DFT results

According to DFT (r2SCAN), ilmenite-type potassium metaantimonate has a density of 4.51 g cm⁻³ and a cohesive energy (E_coh) of 4.16 eV/atom.